[MACE-MPA-0 (machine-learned potential)] InGa4As2P3 (R3m): GH = 36.61 GPa, VRH-averaged elastic modulus E = 93.57 GPa, C11 = 125.2 GPa, C12 = 45.67 GPa, C13 = 39.16 GPa, C33 = 133.9 GPa
[MACE-MPA-0 (machine-learned potential)] NbSi3C4 (Cm): GH = 97.84 GPa, VRH-averaged elastic modulus E = 250.0 GPa, polycrystalline Poisson's ratio ν (Hill average) = 0.278, longitudinal acoustic velocity (polycrystalline average) = 8.844 km s⁻¹, shear sound speed (polycrystalline) = 4.908 km s⁻¹, Debye temperature ΘD from the average sound velocity = 720.9 K
[PET-MAD-S 1.6+D3(BJ) (machine-learned potential)] NaBiSeTe (R3m): GH = 20.56 GPa, VRH-averaged elastic modulus E = 51.36 GPa, C11 = 68.46 GPa, C12 = 20.32 GPa, C13 = 21.64 GPa, C33 = 47.22 GPa
[PET-OMAD-S (machine-learned potential)] ScInAlN3 (P-3m1): GH = 136.6 GPa, VRH-averaged elastic modulus E = 334.2 GPa, C11 = 404.8 GPa, C12 = 120.5 GPa, C13 = 80.23 GPa, C33 = 439.6 GPa
[GFN1-xTB (tight binding)] GaAl4As5 (I-4m2): GH = 28.13 GPa, VRH-averaged elastic modulus E = 73.68 GPa, polycrystalline Poisson's ratio ν (Hill average) = 0.310, empirically predicted hardness HV = 4.247 GPa, longitudinal acoustic velocity (polycrystalline average) = 4.964 km s⁻¹, shear sound speed (polycrystalline) = 2.606 km s⁻¹
[MACE-MPA-0 (machine-learned potential)] Hf3TiCN2 (I4mm): GH = 140.9 GPa, VRH-averaged elastic modulus E = 351.3 GPa, C11 = 432.9 GPa, C12 = 128.3 GPa, C13 = 137.5 GPa, C33 = 407.3 GPa
[MACE-MPA-0 (machine-learned potential)] LiBaOH (P4/nmm): GH = 26.30 GPa, VRH-averaged elastic modulus E = 67.43 GPa, C11 = 82.25 GPa, C12 = 48.33 GPa, C13 = 21.72 GPa, C33 = 115.9 GPa
[PET-OMat-S (machine-learned potential)] NaPbSeCl (R3m): GH = 14.34 GPa, VRH-averaged elastic modulus E = 36.03 GPa, C11 = 48.57 GPa, C12 = 18.13 GPa, C13 = 13.75 GPa, C33 = 36.84 GPa
[SevenNet-0 (machine-learned potential)] ScGa2AlN4 (Pmm2): GH = 72.16 GPa, VRH-averaged elastic modulus E = 189.2 GPa, polycrystalline Poisson's ratio ν (Hill average) = 0.311, longitudinal acoustic velocity (polycrystalline average) = 7.572 km s⁻¹, shear sound speed (polycrystalline) = 3.968 km s⁻¹, Debye temperature ΘD from the average sound velocity = 575.4 K
[GGA-PBEsol] Ca2HfSnO6 (C2/m): GH = 86.65 GPa, VRH-averaged elastic modulus E = 221.6 GPa, polycrystalline Poisson's ratio ν (Hill average) = 0.279, longitudinal acoustic velocity (polycrystalline average) = 6.732 km s⁻¹, shear sound speed (polycrystalline) = 3.730 km s⁻¹
[PET-MAD-S 1.6 (machine-learned potential)] Sc2GeTe (R3m): GH = 38.07 GPa, VRH-averaged elastic modulus E = 94.90 GPa, C11 = 105.2 GPa, C12 = 27.00 GPa, C13 = 45.91 GPa, C33 = 119.4 GPa
[CAM-B3LYP] K3Lu3Se4S2 (C2/m): GH = 25.91 GPa, VRH-averaged elastic modulus E = 64.40 GPa, Γ-point frequency of the computational cell's topmost phonon branch = 250.5 cm^-1, ΔE_mix vs. P-3m1 KLuSe2 and P-3m1 KLuS2 = 4.457 meV per atom, polycrystalline Poisson's ratio ν (Hill average) = 0.242, longitudinal acoustic velocity (polycrystalline average) = 3.866 km s⁻¹
[PET-OMat-S (machine-learned potential)] ZnWN2 (P63mc): GH = 126.8 GPa, VRH-averaged elastic modulus E = 326.1 GPa, C11 = 486.0 GPa, C12 = 141.8 GPa, C13 = 100.7 GPa, C33 = 631.7 GPa
[PET-MAD-S 1.6+D3(BJ) (machine-learned potential)] Al4P2AsSb (Pmm2): GH = 39.06 GPa, VRH-averaged elastic modulus E = 98.61 GPa, Γ-point frequency of the computational cell's topmost phonon branch = 406.9 cm^-1, polycrystalline Poisson's ratio ν (Hill average) = 0.262, empirically predicted hardness HV = 5.898 GPa, longitudinal acoustic velocity (polycrystalline average) = 6.030 km s⁻¹
[PET-OMat-S+D3(BJ) (machine-learned potential)] Ba4O3 (P-43m): GH = 11.23 GPa, VRH-averaged elastic modulus E = 30.05 GPa, C11 = 38.81 GPa, C12 = 26.90 GPa, C44 = 17.15 GPa, polycrystalline Poisson's ratio ν (Hill average) = 0.338
[PET-OMat-S (machine-learned potential)] MnFeAuAl3 (I4/mmm) (remark: doubtful: it relaxed to a cell whose proportions differ from the given one's by over 8%): GH = 45.24 GPa, VRH-averaged elastic modulus E = 121.6 GPa, C11 = 232.3 GPa, C12 = 101.4 GPa, C13 = 108.8 GPa, C33 = 126.3 GPa
[GGA-PBEsol] LaScO3 (R3c): GH = 75.80 GPa, VRH-averaged elastic modulus E = 192.3 GPa, C11 = 295.4 GPa, C12 = 135.0 GPa, C13 = 77.94 GPa
[MACE-MPA-0+D3(BJ) (machine-learned potential)] AuAlS2 (Pccm): GH = 19.41 GPa, VRH-averaged elastic modulus E = 49.65 GPa, energy relative to the R-3m phase = 65.13 meV per atom, polycrystalline Poisson's ratio ν (Hill average) = 0.279
[PET-OMat-S (machine-learned potential)] TaFeIr2 (I-4m2) (remark: not the ground state): GH = 125.6 GPa, VRH-averaged elastic modulus E = 310.8 GPa, C11 = 354.6 GPa, C12 = 190.9 GPa, C13 = 115.1 GPa, C33 = 266.4 GPa
[PET-OMat-S (machine-learned potential)] ordered ReAs1.5P2.5 (P1): GH = 78.75 GPa, VRH-averaged elastic modulus E = 194.6 GPa, polycrystalline Poisson's ratio ν (Hill average) = 0.235, longitudinal acoustic velocity (polycrystalline average) = 5.665 km s⁻¹, shear sound speed (polycrystalline) = 3.332 km s⁻¹, Debye temperature ΘD from the average sound velocity = 422.7 K
[PET-OMat-S (machine-learned potential)] V2CPb (P63/mmc): GH = 55.76 GPa, VRH-averaged elastic modulus E = 143.1 GPa, C11 = 203.6 GPa, C12 = 63.37 GPa, C13 = 77.17 GPa, C33 = 153.4 GPa
[r²SCAN] Si (Ia-3), at 4 GPa: GH = 79.53 GPa, VRH-averaged elastic modulus E = 192.2 GPa, C11 = 220.1 GPa, C12 = 54.61 GPa, C44 = 77.46 GPa, polycrystalline Poisson's ratio ν (Hill average) = 0.208; vs lab value: Si (Fd-3m) at ambient pressure: shear modulus 67 GPa (polycrystal, 298 K), Poisson's ratio 0.27 (single crystal, in (100) plane); Si (phase not stated) at ambient pressure: Young's modulus 160 GPa (membrane material)
[GGA-PBEsol] MgAgAsO4 (Cmcm): GH = 40.01 GPa, VRH-averaged elastic modulus E = 106.8 GPa, polycrystalline Poisson's ratio ν (Hill average) = 0.335, longitudinal acoustic velocity (polycrystalline average) = 5.473 km s⁻¹, shear sound speed (polycrystalline) = 2.728 km s⁻¹
[SevenNet-l3i5 (machine-learned potential)] Na5H4F (C2/m): GH = 17.72 GPa, VRH-averaged elastic modulus E = 42.87 GPa, polycrystalline Poisson's ratio ν (Hill average) = 0.210, longitudinal acoustic velocity (polycrystalline average) = 5.457 km s⁻¹, shear sound speed (polycrystalline) = 3.308 km s⁻¹, Debye temperature ΘD from the average sound velocity = 450.0 K
[GGA-PBEsol] FeInF6 (R-3) (remark: not the ground state): GH = 25.61 GPa, VRH-averaged elastic modulus E = 51.86 GPa, C11 = 45.50 GPa, C12 = -17.73 GPa, C13 = 17.18 GPa, C33 = 71.72 GPa
[PET-OMat-S (machine-learned potential)] Ga3B3As4Sb2 (P3m1): GH = 41.60 GPa, VRH-averaged elastic modulus E = 104.9 GPa, C11 = 120.0 GPa, C12 = 36.10 GPa, C13 = 49.29 GPa, C33 = 160.1 GPa
[EAM (force field)] Ta3W2Mo (P3m1): GH = 99.95 GPa, VRH-averaged elastic modulus E = 263.0 GPa, C11 = 380.8 GPa, C12 = 174.2 GPa, C13 = 162.4 GPa, C33 = 382.6 GPa
[MACE-MPA-0 (machine-learned potential)] RbScMnCl6 (P312): GH = 2.52 GPa, VRH-averaged elastic modulus E = 7.22 GPa, C11 = 52.36 GPa, C12 = 43.66 GPa, C13 = 11.01 GPa, C33 = 8.08 GPa
[Stillinger-Weber (force field)] HgZn5Te6 (P3m1): GH = 18.88 GPa, VRH-averaged elastic modulus E = 50.28 GPa, C11 = 78.14 GPa, C12 = 38.21 GPa, C13 = 34.66 GPa, C33 = 76.97 GPa
[PET-OMAD-S (machine-learned potential)] ZrSi2O6 (P-31m): GH = 138.7 GPa, VRH-averaged elastic modulus E = 350.6 GPa, C11 = 471.8 GPa, C12 = 162.4 GPa, C13 = 150.3 GPa, C33 = 375.0 GPa
[SevenNet-0 (machine-learned potential)] CoIn2 (P4/mmm): GH = 23.13 GPa, VRH-averaged elastic modulus E = 64.18 GPa, C11 = 124.0 GPa, C12 = 67.36 GPa, C13 = 78.42 GPa, C33 = 176.2 GPa
[GGA-PBEsol] Ga3Al3N2As4 (P3m1): GH = 31.64 GPa, VRH-averaged elastic modulus E = 84.17 GPa, C11 = 114.7 GPa, C12 = 70.66 GPa, C13 = 49.61 GPa, C33 = 180.8 GPa